## Ba(N3)Cl (P21/m)
r2SCAN meta-GGA results
volume per atom: 19.4 Å^3/atom